WN/Ga2AsP(110) metal-semiconductor junction by r2SCAN → interface energy -1.08 J/m2
LaSi2/F-terminated diamond(111) metal-semiconductor junction by r2SCAN → interface energy -5.27 J/m2
TiSi on Si(110), with segregated Te by r2SCAN → interface energy 1.29 J/m2
PtSi/Si(111) metal-semiconductor junction, with interfacial O by r2SCAN → interface energy -0.22 J/m2
Hf3Ge2 on InP(001) by r2SCAN → interface energy 0.48 J/m2
Pd3Pb/ZnO(000-1) metal-semiconductor junction by r2SCAN → interface energy 1.09 J/m2
RuO2/Si(100) metal-semiconductor junction by r2SCAN → interface energy -3.91 J/m2
Mo2S3/SiGe(100) metal-semiconductor junction by r2SCAN → interface energy 0.50 J/m2
Zn/AlP(001) metal-semiconductor junction by r2SCAN → interface energy 0.60 J/m2
NbB2/CdS(0001) metal-semiconductor junction by r2SCAN → interface energy -0.16 J/m2
TiGe2/diamond(100) metal-semiconductor junction by r2SCAN → interface energy 3.79 J/m2
OsB2/GaN(0001) metal-semiconductor junction by r2SCAN → interface energy 2.17 J/m2